First-principles data

Q: What does r²SCAN+rVV10 give for C24H18Cl4N2O8 in P-1, No. 2?
A: The bulk modulus divided by modulus of rigidity is 2.52, the longitudinal elastic wave velocity (vl) is 3.96 km/s, the shear wave velocity is 2.02 km/s, the mean acoustic wave velocity is 2.26 km/s, the ΘD is 310 K and the κph,min is 0.94 W m⁻¹ K⁻¹.

Q: What does r²SCAN give for the Ca-Mg-Zn compound CaMgZn in P4/nmm, No. 129 (remark: metallic, and in good metals electrons carry most of the heat)?
A: The bulk modulus divided by modulus of rigidity is 2.08, the longitudinal elastic wave velocity (vl) is 4.58 km/s, the shear wave velocity is 2.48 km/s, the mean acoustic wave velocity is 2.76 km/s, the ΘD is 282 K and the κph,min is 0.62 W m⁻¹ K⁻¹.

Task: estimate the r²SCAN result for Sr2PtGe3 (strontium platinum germanide) in Pmm2, No. 25 (remark: metallic, and in good metals electrons carry most of the heat).
Answer: bulk modulus divided by modulus of rigidity 1.80, longitudinal elastic wave velocity (vl) 4.02 km/s, shear wave velocity 2.27 km/s, mean acoustic wave velocity 2.53 km/s, ΘD 258 K and κph,min 0.56 W m⁻¹ K⁻¹

Task: estimate the r²SCAN result for the Sr-Pd-Ga-Sn compound Sr2Pd4Ga3Sn in P-4m2, No. 115 (remark: metallic, and in good metals electrons carry most of the heat).
Answer: bulk modulus divided by modulus of rigidity 3.63, longitudinal elastic wave velocity (vl) 3.96 km/s, shear wave velocity 1.78 km/s, mean acoustic wave velocity 2.01 km/s, ΘD 217 K and κph,min 0.55 W m⁻¹ K⁻¹

Task: estimate the r²SCAN result for MgP4O11 (magnesium ultraphosphate) in P2_1/c, No. 14.
Answer: bulk modulus divided by modulus of rigidity 1.63, longitudinal elastic wave velocity (vl) 5.68 km/s, shear wave velocity 3.30 km/s, mean acoustic wave velocity 3.66 km/s, ΘD 463 K and κph,min 1.2 W m⁻¹ K⁻¹

Q: What does r²SCAN give for Sr2LaF7 (strontium lanthanum fluoride) in P3m1, No. 156?
A: The bulk modulus divided by modulus of rigidity is 2.95, the longitudinal elastic wave velocity (vl) is 5.06 km/s, the shear wave velocity is 2.45 km/s, the mean acoustic wave velocity is 2.75 km/s, the ΘD is 333 K and the κph,min is 0.92 W m⁻¹ K⁻¹.

Task: estimate the r²SCAN result for ScAsTe in Pnma, No. 62.
Answer: bulk modulus divided by modulus of rigidity 1.55, longitudinal elastic wave velocity (vl) 4.74 km/s, shear wave velocity 2.79 km/s, mean acoustic wave velocity 3.09 km/s, ΘD 326 K and κph,min 0.72 W m⁻¹ K⁻¹

Q: What does r²SCAN+U give for Li3FeF6 in Pna21?
A: The bulk modulus divided by modulus of rigidity is 1.88, the longitudinal elastic wave velocity (vl) is 5.77 km/s, the shear wave velocity is 3.22 km/s, the mean acoustic wave velocity is 3.59 km/s, the ΘD is 495 K and the κph,min is 1.5 W m⁻¹ K⁻¹.

Q: What does r²SCAN+rVV10 give for the Ba-Cu-Ag compound Ba3CuAg in C2/m, No. 12 (remark: metallic, and in good metals electrons carry most of the heat)?
A: The bulk modulus divided by modulus of rigidity is 1.74, the longitudinal elastic wave velocity (vl) is 2.28 km/s, the shear wave velocity is 1.30 km/s, the mean acoustic wave velocity is 1.44 km/s, the ΘD is 125 K and the κph,min is 0.23 W m⁻¹ K⁻¹.

Q: What does r²SCAN give for GaCu2HoSr2O7 in Ima2, No. 46?
A: The bulk modulus divided by modulus of rigidity is 1.92, the longitudinal elastic wave velocity (vl) is 5.71 km/s, the shear wave velocity is 3.16 km/s, the mean acoustic wave velocity is 3.52 km/s, the ΘD is 448 K and the κph,min is 1.2 W m⁻¹ K⁻¹.

Q: What does r²SCAN give for Cu3Mn4S8 (copper manganese sulfide) in Cm, No. 8 (remark: metallic, and in good metals electrons carry most of the heat)?
A: The bulk modulus divided by modulus of rigidity is 2.32, the longitudinal elastic wave velocity (vl) is 5.07 km/s, the shear wave velocity is 2.65 km/s, the mean acoustic wave velocity is 2.97 km/s, the ΘD is 339 K and the κph,min is 0.85 W m⁻¹ K⁻¹.

Task: estimate the r²SCAN+rVV10 result for C3H8N4O2 in P2_1/c, No. 14.
Answer: bulk modulus divided by modulus of rigidity 2.31, longitudinal elastic wave velocity (vl) 3.86 km/s, shear wave velocity 2.02 km/s, mean acoustic wave velocity 2.26 km/s, ΘD 332 K and κph,min 1.1 W m⁻¹ K⁻¹

Task: estimate the r²SCAN+rVV10 result for BaGa2Te4 (barium gallium telluride) in Cccm, No. 66.
Answer: bulk modulus divided by modulus of rigidity 1.65, longitudinal elastic wave velocity (vl) 2.93 km/s, shear wave velocity 1.70 km/s, mean acoustic wave velocity 1.88 km/s, ΘD 172 K and κph,min 0.33 W m⁻¹ K⁻¹

Q: What does r²SCAN+U give for CoFeTa4O12 (cobalt iron tantalum oxide) in Cmmm, No. 65?
A: The bulk modulus divided by modulus of rigidity is 2.30, the longitudinal elastic wave velocity (vl) is 6.30 km/s, the shear wave velocity is 3.31 km/s, the mean acoustic wave velocity is 3.70 km/s, the ΘD is 487 K and the κph,min is 1.4 W m⁻¹ K⁻¹.

Q: What does r²SCAN+rVV10 give for TaMoSe4 (tantalum molybdenum selenide) in P-6m2, No. 187 (remark: metallic, and in good metals electrons carry most of the heat)?
A: The bulk modulus divided by modulus of rigidity is 1.63, the longitudinal elastic wave velocity (vl) is 3.42 km/s, the shear wave velocity is 1.99 km/s, the mean acoustic wave velocity is 2.20 km/s, the ΘD is 236 K and the κph,min is 0.53 W m⁻¹ K⁻¹.

Q: What does r²SCAN give for the Sr-Mg-In compound Sr5Mg2In in Pbam, No. 55 (remark: metallic, and in good metals electrons carry most of the heat)?
A: The bulk modulus divided by modulus of rigidity is 1.68, the longitudinal elastic wave velocity (vl) is 3.28 km/s, the shear wave velocity is 1.89 km/s, the mean acoustic wave velocity is 2.10 km/s, the ΘD is 182 K and the κph,min is 0.33 W m⁻¹ K⁻¹.

Task: estimate the r²SCAN+rVV10 result for the Ba-Al-Bi compound Ba3AlBi3 in Cmce, No. 64.
Answer: bulk modulus divided by modulus of rigidity 1.94, longitudinal elastic wave velocity (vl) 2.90 km/s, shear wave velocity 1.60 km/s, mean acoustic wave velocity 1.78 km/s, ΘD 155 K and κph,min 0.29 W m⁻¹ K⁻¹

Q: What does r²SCAN give for CuRuF6 (copper ruthenium fluoride) in P-1, No. 2?
A: The bulk modulus divided by modulus of rigidity is 1.35, the longitudinal elastic wave velocity (vl) is 3.76 km/s, the shear wave velocity is 2.30 km/s, the mean acoustic wave velocity is 2.53 km/s, the ΘD is 326 K and the κph,min is 0.87 W m⁻¹ K⁻¹.

Q: What does r²SCAN give for WAlB4 (tungsten aluminum boride) in Immm, No. 71 (remark: metallic, and in good metals electrons carry most of the heat)?
A: The bulk modulus divided by modulus of rigidity is 1.64, the longitudinal elastic wave velocity (vl) is 7.66 km/s, the shear wave velocity is 4.44 km/s, the mean acoustic wave velocity is 4.93 km/s, the ΘD is 717 K and the κph,min is 2.2 W m⁻¹ K⁻¹.

Task: estimate the r²SCAN result for VRh6Zn in P4/mmm (remark: metallic, and in good metals electrons carry most of the heat).
Answer: bulk modulus divided by modulus of rigidity 2.16, longitudinal elastic wave velocity (vl) 5.99 km/s, shear wave velocity 3.20 km/s, mean acoustic wave velocity 3.58 km/s, ΘD 447 K and κph,min 1.2 W m⁻¹ K⁻¹

Task: estimate the r²SCAN result for ThCoSi3 (thorium cobalt silicide) in I4mm, No. 107 (remark: metallic, and in good metals electrons carry most of the heat).
Answer: bulk modulus divided by modulus of rigidity 1.77, longitudinal elastic wave velocity (vl) 5.66 km/s, shear wave velocity 3.21 km/s, mean acoustic wave velocity 3.57 km/s, ΘD 419 K and κph,min 1.0 W m⁻¹ K⁻¹

Q: What does r²SCAN give for the Ba-Pd-Ga compound BaPd2Ga5 in Immm, No. 71 (remark: metallic, and in good metals electrons carry most of the heat)?
A: The bulk modulus divided by modulus of rigidity is 1.82, the longitudinal elastic wave velocity (vl) is 4.00 km/s, the shear wave velocity is 2.25 km/s, the mean acoustic wave velocity is 2.50 km/s, the ΘD is 276 K and the κph,min is 0.65 W m⁻¹ K⁻¹.

Q: What does r²SCAN give for Ba3MgSi2 in Ibam?
A: The bulk modulus divided by modulus of rigidity is 1.68, the longitudinal elastic wave velocity (vl) is 3.48 km/s, the shear wave velocity is 2.01 km/s, the mean acoustic wave velocity is 2.23 km/s, the ΘD is 203 K and the κph,min is 0.39 W m⁻¹ K⁻¹.

Task: estimate the r²SCAN result for La2ScPd4Si3 (lanthanum scandium palladium silicide) in P-4m2, No. 115 (remark: metallic, and in good metals electrons carry most of the heat).
Answer: bulk modulus divided by modulus of rigidity 3.47, longitudinal elastic wave velocity (vl) 4.71 km/s, shear wave velocity 2.15 km/s, mean acoustic wave velocity 2.42 km/s, ΘD 269 K and κph,min 0.70 W m⁻¹ K⁻¹

Task: estimate the r²SCAN result for YbSe2 (ytterbium selenide) in P4/nmm, No. 129 (remark: metallic, and in good metals electrons carry most of the heat).
Answer: bulk modulus divided by modulus of rigidity 2.26, longitudinal elastic wave velocity (vl) 3.62 km/s, shear wave velocity 1.91 km/s, mean acoustic wave velocity 2.13 km/s, ΘD 224 K and κph,min 0.51 W m⁻¹ K⁻¹

Task: estimate the r²SCAN+rVV10 result for HBO2 (metaboric acid) in P2_1/c, No. 14.
Answer: bulk modulus divided by modulus of rigidity 1.26, longitudinal elastic wave velocity (vl) 5.55 km/s, shear wave velocity 3.45 km/s, mean acoustic wave velocity 3.80 km/s, ΘD 557 K and κph,min 1.7 W m⁻¹ K⁻¹

Q: What does r²SCAN give for the Mg-Pd-In compound Mg8PdIn2 in I4/mmm, No. 139 (remark: metallic, and in good metals electrons carry most of the heat)?
A: The bulk modulus divided by modulus of rigidity is 1.80, the longitudinal elastic wave velocity (vl) is 4.82 km/s, the shear wave velocity is 2.72 km/s, the mean acoustic wave velocity is 3.03 km/s, the ΘD is 324 K and the κph,min is 0.74 W m⁻¹ K⁻¹.

Task: estimate the r²SCAN result for BaCoRuP2 (barium cobalt ruthenium phosphide) in I-4m2, No. 119 (remark: metallic, and in good metals electrons carry most of the heat).
Answer: bulk modulus divided by modulus of rigidity 1.68, longitudinal elastic wave velocity (vl) 5.34 km/s, shear wave velocity 3.07 km/s, mean acoustic wave velocity 3.41 km/s, ΘD 382 K and κph,min 0.90 W m⁻¹ K⁻¹

Q: What does r²SCAN give for the Ca-Tl compound Ca3Tl5 in Cmcm, No. 63 (remark: metallic, and in good metals electrons carry most of the heat)?
A: The bulk modulus divided by modulus of rigidity is 2.72, the longitudinal elastic wave velocity (vl) is 2.57 km/s, the shear wave velocity is 1.27 km/s, the mean acoustic wave velocity is 1.43 km/s, the ΘD is 139 K and the κph,min is 0.30 W m⁻¹ K⁻¹.

Task: estimate the r²SCAN result for Sr2Zn3Ga4Al in P-4m2 (remark: metallic, and in good metals electrons carry most of the heat).
Answer: bulk modulus divided by modulus of rigidity 1.50, longitudinal elastic wave velocity (vl) 4.52 km/s, shear wave velocity 2.69 km/s, mean acoustic wave velocity 2.97 km/s, ΘD 325 K and κph,min 0.74 W m⁻¹ K⁻¹

Task: estimate the r²SCAN+U result for Ba2Mg2MnF10 (barium magnesium manganese fluoride) in C2/m, No. 12.
Answer: bulk modulus divided by modulus of rigidity 2.65, longitudinal elastic wave velocity (vl) 4.86 km/s, shear wave velocity 2.43 km/s, mean acoustic wave velocity 2.73 km/s, ΘD 339 K and κph,min 0.94 W m⁻¹ K⁻¹

Task: estimate the r²SCAN result for Ti4C2ON in R-3m, No. 166 (remark: metallic, and in good metals electrons carry most of the heat).
Answer: bulk modulus divided by modulus of rigidity 1.51, longitudinal elastic wave velocity (vl) 9.70 km/s, shear wave velocity 5.75 km/s, mean acoustic wave velocity 6.37 km/s, ΘD 883 K and κph,min 2.6 W m⁻¹ K⁻¹